Computed values

vacuum-separated Hf₀.₅Zr₀.₅O₂ (110) slab containing 6 cation planes and constructed from the tetragonal structure (space group P42/nmc), 1 NH₃ adsorbed on each side of the slab per 26 Å² cell, Hf and Zr on alternating planes, indexed to a 3.6 × 3.6 × 5.2 Å bulk cell by HSE06 on r2SCAN+rVV10 geometries (remark: not checked against measurements; the bare film is only metastable; it may have no barrier to the lower form; sensitive to the arrangement of H; only metastable) => shift in bulk-based ionization potential from the bare-slab value (averaged over both surfaces) -1.48 eV